Calculated properties

formula; space group; case; theory; remark; result
Ag3Sc2AlO6; C2/m; -; r2SCAN; -; formation enthalpy -2.4 eV per atom
MgScNb2N4; P2/m; C substituting for N (next to 2 Mg, 3 Nb and 1 Sc), 1 in 16; MACE-MPA-0 (machine-learned potential); doubtful: the cells may differ in a second way, such as a distortion that only some of them made, so their differences needn't come from the stated change; substitutional energy 1.7 eV
Y6Al2O (111) surface; Fm-3m; 16.4 Å slab; r2SCAN; -; calculated electronic band gap 0.0 eV
Co3IrGa4; Pmmm; -; r2SCAN; -; compression modulus 193 GPa
Ti2WTa2C5; R3m; neutral antisite titanium on the tungsten sublattice, 40-atom supercell, referenced to the pure elements; HSE06; doubtful: it includes the strain energy of another functional's geometry; ΔEf -3.0 eV
Rb2LaBiSe4; P2/m; germanium incorporated on the bismuth sublattice, 1/4 substitution; r2SCAN; -; "calculated largest energy gap near the Fermi level 1.463 eV; calculated E_gap (HOMO-LUMO) 0.180 eV"
TaW5Mo4; P4/mmm; -; r2SCAN; -; formation enthalpy 0.0 eV per atom
NbW2MoS8; Imm2; neutral vacant sulfur site (site 3 of 4), 24 atoms per supercell; HSE06+D3(BJ); -; near-Fermi-level density of states (DOS, window half-width ≈ 0.4 eV) 0.233 states/eV per atom
Ti5VAlC3; R3m; -; PBEsol; -; "unit cell dimension a 3.004 Å; unit-cell parameter c 48.44 Å"
Fr2MoAgBr6; Fm-3m; Rb substituting for Fr, 1 in 8; OFR2; doubtful: it includes the strain energy of another functional's geometry; substitutional energy 0.2 eV
InTaO4; Cmmm; neutral vacant oxygen site (next to 1 In and 2 Ta), 24 atoms per supercell; HSE06; -; "calculated largest energy gap near the Fermi level 2.534 eV; calculated E_gap (HOMO-LUMO) 2.534 eV"
Pt3Zn2 (10-11) surface; R-3m; 4.8 Å slab; LDA; -; near-Fermi-level density of states (DOS, window half-width ≈ 0.2 eV) 0.660 states/eV per atom